crystal, case, functional, remark, adsorption energy prior to reaction (negative values indicate binding) [eV], ΔE_rxn (separated reactants → separated products) [eV], E_rxn at the preferred site among those considered (non-interacting reactants to non-interacting products) [eV], "reaction energy ΔE_r before product desorption, referenced to the separated reactants [eV]", energy of desorption of the volatile reaction product [eV]
α-cristobalite SiO2(101) with 4.9 single silanols per nm², "reaction O-B(OMe)2* + H2O → O-B(OH)(OMe)* + MeOH (co-reactant's ligand exchange; following O-H* + B(OMe)3 → O-B(OMe)2* + MeOH; the grafted B is bonded to one O of the surface), 1.63 nm² cell", RPBE//r2SCAN+rVV10, not checked against measurements, -0.38, 0.09, -0.08, -0.17, 0.26